DFT results

We ran HSE06 on V_O (q = 0) in MgLaNO (Pmc2_1, no. 26) (supercell size: 32 atoms) and found that its maximum change in position of a host atom is 0.079 Å. When the (10-10) surface of Ru5Rh (R32) (6.7 Å film) is calculated with HISS, the DOS within ~0.2 eV of EF is 0.745 states/eV per atom. We ran rMS-RPBEl on La4Ag3Au (Pm, no. 6) (remark: doubtful: it includes the strain energy of another functional's geometry) and found that its formation energy per atom is -0.44 eV per atom. We ran HISS on the (110) surface of Sc4CoCu3 (P4/mmm) (8.9 Å film) (remark: doubtful) and found that its DOS within ~0.2 eV of EF is 0.507 states/eV per atom. When the (010) Ca2Fe2Ge2N surface (C2/m, no. 12) (3.9 Å thick layer) is calculated with r²SCAN, the DOS within ~0.2 eV of EF is 0.580 states/eV per atom. We ran PET-OMat-S+D3(BJ) (machine-learned potential) on a neutral Al vacancy (site 2 of 3) in InAl3P2As2 (Pm) (32-atom cell, from the pure elements) and found that its ΔEf is 3.11 eV. We ran PET-OMat-S (machine-learned potential) on La3Pt2NiSn3 (P-62m, no. 189) and found that its GH is 37.75 GPa, its modulus of elasticity (Hill average) is 98.99 GPa, its elastic stiffness constant C11 is 129.7 GPa, its elastic stiffness constant C12 is 52.74 GPa, its elastic stiffness constant C13 is 72.67 GPa and its elastic stiffness constant C33 is 134.2 GPa. We ran GGA-PBEsol on a neutral Ag vacancy (next to 7 Ag, 2 Au and 2 Zn) in Au3Ag7Zn (P3) (33-atom cell, from the pure elements) and found that its ΔEf is 0.88 eV. When TaNb2Ge2 (P4/mbm, no. 127) is calculated with PET-OMAD-S (machine-learned potential), the GH is 84.89 GPa, the modulus of elasticity (Hill average) is 219.7 GPa, the elastic stiffness constant C11 is 279.3 GPa, the elastic stiffness constant C12 is 150.1 GPa, the elastic stiffness constant C13 is 126.7 GPa and the elastic stiffness constant C33 is 242.2 GPa. We ran r²SCAN on V_O (q = 0) (next to 2 Bi and 2 Cu) in Cu2Bi5O12 (C2/m, no. 12) (38-atom supercell, referenced to the pure elements) and found that its ΔEf is 0.51 eV. When Ni_P (q = 0) (5-fold site) in Ca2Ni3P4 (P-4m2, no. 115) (36-atom supercell, referenced to the pure elements) is calculated with GGA-PBEsol, the ΔEf is 2.25 eV. We ran r²SCAN on the (100) HfRu2Si2 surface (I4/mmm, no. 139) (4.0 Å thick layer) and found that its calculated bandgap is 0.00 eV. We ran r²SCAN on the (11-20) NiCu5 surface (P-3m1, no. 164) (5.0 Å thick layer) and found that its work function is 4.39 eV. When V_Zn (q = 0) (next to 4 Sc and 4 Zr) in ScZr2Zn3 (P4/mmm, no. 123) (supercell size: 24 atoms) is calculated with vdW-DF-cx, the DOS within ~0.4 eV of EF is 0.856 states/eV per atom. When V_Zr (q = 0) in ZrNi5Al4 (P4/mmm, no. 123) (supercell size: 40 atoms) is calculated with r²SCAN, the maximum change in position of a host atom is 0.062 Å. When the (001) Al5Se8 surface (F-43m, no. 216) (5.2 Å thick layer) is calculated with PBEsol+D3, the DOS within ~0.2 eV of EF is 0.385 states/eV per atom.